low-density amorphous InGaZnO4 (4.75 g/cm³), O atom (bonded to 1 Ga and 2 Zn at 1.78 to 2.01 Å), melt-quench model no. 6, without defects | r2SCAN with semicore states (remark: such values missed their lab check; a learned potential made the glass) | ¹⁷O quadrupole coupling C_Q (eQV_zz/h) 4.89 MHz